PtRhTiSc (F-43m)
functional: DFT-r2SCAN
absorption of a small sphere in water (400 to 700 nm): 19 μm²/μm³
absorption of a small sphere in water (700 to 1350 nm): 5.9 μm²/μm³

Zr3P (Pnma)
functional: DFT-r2SCAN
states at the Fermi level: 0.81 per eV per atom